Computed values

Calculations on Cd substituting for Pt (next to 3 Pt and 3 Te) in mitrofanovite Pt3Te4 (R-3m) (1 in 12) with optB88-vdW (remark: doubtful: it includes the strain energy of another functional's geometry) yield an energy of substitution of 0.99 eV.
Calculations on Al at the Zn position (site 4 of 4) in Ir3Zn7 (P-1, #2) (1 of 21 replaced) with DFT-r2SCAN yield a length of lattice vector a of 3.850 Å, a unit-cell parameter b of 5.296 Å, a unit-cell parameter c of 7.088 Å, a mean dopant–neighbour distance over the 12 closest atoms of 2.683 Å and a ΔV_atom/V_atom of 0.307 %.
Calculations on a 2D slab of ZrOTe (P4/nmm, #129) (number of layers: 1) with DFT (LDA) (remark: doubtful: it includes the strain energy of another functional's geometry) yield a formation energy from the elements of -2.34 eV per atom.
Calculations on a (10-10)-oriented slab of Ba2LaAg6 (t_film ≈ 7 Å, surface ∥ parent {11-20}_hex, Cd replacing the outermost Ag) with DFT-HSE06 yield a theoretical band gap of 0.00 eV.